Computed values

When a freestanding (100)-oriented rutile TiO₂ (P42/mnm) film 6 cation layers thick (double-sided adsorption, 3 HCl per side per (2×2) cell of 54 Å²) is calculated with one-shot HSE06 on r²SCAN+rVV10 orbitals and geometries (remark: not checked against measurements; these methods wrongly put other TiO2 phases below rutile), the 0 K formation energy E_f relative to bulk rutile (P42/mnm) and HCl(g) is 63.5 meV per cation.